Simulation summary

Ni3RhCu2Al2 in No. 42 was studied in DFT (PBEsol), where its energy of formation equals -0.27 eV per atom.